Simulation summary

- BaFe2O4 (I-4): r²SCAN+U crystallographic density D_x 4.30 g/cc, energy above the lowest-energy combination of other phases 42 meV/atom [experiment: BaFe2O4 (hexagonal, P63/mmc): density = 4.78 g/cm³ (298 K, X-ray)]
- Al2CoFe3 (P-3m1): r2SCAN meta-GGA crystallographic density D_x 6.51 g/cc, cohesion energy 4.53 eV atom⁻¹, Fermi-level density of states 0.646 per eV per atom
- CoLiO4P (Pna21): r²SCAN+U crystallographic density D_x 3.20 g/cc, energy above the lowest-energy combination of other phases -6 meV/atom
- tetragonal SeTl: r²SCAN+rVV10 crystallographic density D_x 8.32 g/cc, cohesion energy 2.90 eV atom⁻¹ [experiment: density = 8.15 g/cm³ (tetragonal)]
- AgHg2InTe4 (I-42m): r²SCAN+rVV10 crystallographic density D_x 6.91 g/cc, energy above the lowest-energy combination of other phases 1 meV/atom, cohesion energy 2.41 eV atom⁻¹
- NdBiO2Br2 (P4mm): rev-vdW-DF2 crystallographic density D_x 7.31 g/cc, energy above the lowest-energy combination of other phases 5 meV/atom
- BaTeO3 (P21/m): r²SCAN+rVV10 crystallographic density D_x 5.67 g/cc, energy above the lowest-energy combination of other phases -23 meV/atom, cohesion energy 4.81 eV atom⁻¹
- wolframite-type O4ScTa: r2SCAN meta-GGA crystallographic density D_x 6.89 g/cc, energy above the lowest-energy combination of other phases -72 meV/atom, cohesion energy 7.35 eV atom⁻¹
- orthorhombic antiperovskite OSiSr3: r²SCAN+rVV10 crystallographic density D_x 4.03 g/cc, energy above the lowest-energy combination of other phases -24 meV/atom, cohesion energy 4.23 eV atom⁻¹
- Cs3Ba2SbBr4 (R-3m): r²SCAN+rVV10 crystallographic density D_x 4.14 g/cc, energy above the lowest-energy combination of other phases 40 meV/atom, cohesion energy 3.48 eV atom⁻¹
- BrClNb2 (P-6): r²SCAN+rVV10 crystallographic density D_x 5.06 g/cc, energy above the lowest-energy combination of other phases 244 meV/atom, cohesion energy 4.80 eV atom⁻¹, Fermi-level density of states 0.22 per eV per atom
- Cr2O6Re (P42/mnm): r²SCAN+U crystallographic density D_x 6.94 g/cc, energy above the lowest-energy combination of other phases 11 meV/atom
- Sc2Si3Zr3 (P63/mcm): DFT (PBE) crystallographic density D_x 4.86 g/cc, energy above the lowest-energy combination of other phases 19 meV/atom, cohesion energy 5.87 eV atom⁻¹, Fermi-level density of states 0.44 per eV per atom
- Li5CrMn3P4 (Cm): r2SCAN meta-GGA crystallographic density D_x 3.14 g/cc, energy above the lowest-energy combination of other phases 35 meV/atom, cohesion energy 3.35 eV atom⁻¹
- CoHf(BO3)2 (R-3): DFT (PBE) crystallographic density D_x 5.85 g/cc, energy above the lowest-energy combination of other phases 66 meV/atom, cohesion energy 6.60 eV atom⁻¹
- Ba2CuO4Sc (P4/mmm): r2SCAN meta-GGA crystallographic density D_x 5.47 g/cc, energy above the lowest-energy combination of other phases -43 meV/atom, cohesion energy 5.72 eV atom⁻¹
- LaPd2 (Fd-3m): DFT (PBE) crystallographic density D_x 9.54 g/cc, energy above the lowest-energy combination of other phases 42 meV/atom, cohesion energy 4.67 eV atom⁻¹, Fermi-level density of states 0.40 per eV per atom
- Cr3F20FeMn4 (P-1): r²SCAN+U crystallographic density D_x 3.71 g/cc, energy above the lowest-energy combination of other phases 15 meV/atom
- KO3V (Pbcm): r2SCAN meta-GGA crystallographic density D_x 2.93 g/cc, cohesion energy 5.35 eV atom⁻¹ [experiment: density = 2.848 g/cm³ (orthorhombic, calculated from measured cell, X-ray density)]
- AsCrFe (P-62m): DFT (PBE) crystallographic density D_x 7.82 g/cc, energy above the lowest-energy combination of other phases 38 meV/atom, cohesion energy 4.12 eV atom⁻¹, Fermi-level density of states 0.80 per eV per atom
- Hf4Ta2O13 (P-1): DFT (PBE) crystallographic density D_x 9.72 g/cc, energy above the lowest-energy combination of other phases 90 meV/atom, cohesion energy 7.48 eV atom⁻¹
- Ba3FeO5 (Cm): r²SCAN+U crystallographic density D_x 5.60 g/cc, energy above the lowest-energy combination of other phases 86 meV/atom
- Ni2O6Te (P312): r²SCAN+U crystallographic density D_x 6.13 g/cc, energy above the lowest-energy combination of other phases 72 meV/atom
- AgCsF4 (C2/m): r2SCAN meta-GGA crystallographic density D_x 3.93 g/cc, energy above the lowest-energy combination of other phases 47 meV/atom, cohesion energy 3.06 eV atom⁻¹